Calculated properties

Calculations on the removal of one surface atom as SiI(g) on Si(100)-(2×1), with one H on each dimer atom, after replacing 5.1 H per nm² by I (1.18 nm² cell) with r²SCAN+rVV10 (remark: not checked against measurements; an upper bound) yield a lowest removal energy found among the sites, with any ligands supplied by the surface of 6.11 eV.